Simulation summary

[DFT-PBEsol] Pb5CdSe3Te3 (P3m1), under biaxial strain of -4.5% in the (11-20) plane: mean biaxial stress (tension positive) = -4.403 GPa
[DFT-PBEsol] Ba3Be3As2PH3 (R3), (10-10) biaxial strain, ε∥ = +2.4%, ε⊥ = 0: mean biaxial stress (tension positive) = 3.131 GPa
[DFT-PBEsol] CoGaGe (P4/nmm), +2.4% biaxial strain in the (001) plane, other dimensions held: mean biaxial stress (tension positive) = 6.134 GPa
[DFT-r2SCAN] W3CrO12 (Cm), +3% biaxial strain in the (001) plane, other dimensions held: mean biaxial stress (tension positive) = 6.836 GPa
[DFT-HSE06] Ba2ZnAl (Imm2), under biaxial strain of -1.5% in the (100) plane: mean biaxial stress (tension positive) = -0.929 GPa
[DFT-r2SCAN] HgPb3Se2Te2 (Cmmm), (010) biaxial strain, ε∥ = +2.4%, ε⊥ = 0: mean biaxial stress (tension positive) = 2.868 GPa
[DFT-PBEsol] NbFeIrNi (Pmmm), under biaxial strain of -3% in the (001) plane: mean biaxial stress (tension positive) = -12.24 GPa
[DFT-r2SCAN] Ba3As2Sb (P-62m), (10-10) biaxial strain, ε∥ = -3.6%, ε⊥ = 0: mean biaxial stress (tension positive) = -3.093 GPa